First-principles data

* bismuth dioxide (space group #15): hybrid DFT (HSE06) computed band gap E_g 1.84 eV [experiment: BiO2 (monoclinic, C2/c): optical gap = 2.0 eV (powder, UV-Vis diffuse reflectance)]